First-principles data

Crystal & Space group & Case & Functional & Result \\
\hline
ZrWO$_{4}$ & I4$_{1}$/amd & - & r2SCAN+U & one-dimensional rms displacement of Zr atoms at 298 K 0.056 Å; one-dimensional rms displacement of W atoms at 298 K 0.047 Å; one-dimensional rms displacement of O atoms at 298 K 0.064 Å \\
NaBaPdH$_{3}$ & P6$_{3}$/mmc & n-type carriers & r2SCAN+SOC & thermopower at 600 K for a doping level of 1e+18 cm⁻³ -716 uV/K; thermopower at 600 K for a doping level of 1e+19 cm⁻³ -518 uV/K; thermopower at 600 K for a doping level of 1e+20 cm⁻³ -322 uV/K; thermopower at 600 K for a doping level of 1e+21 cm⁻³ -146 uV/K \\